DFT results

[HSE06+D3(BJ)] ZrTi₃S₈ (No. 166): ΔEf = -1.6 eV/atom
[GGA-PBEsol] Ba₄AlInSn₂As₂ (No. 6): mean atomic volume = 35 A^3/atom
[r2SCAN meta-GGA] NiCo₆Ag (No. 123): mean atomic volume = 12 A^3/atom
[DFT-LDA] NaLiVF6 (P312): ΔEf = -3.3 eV/atom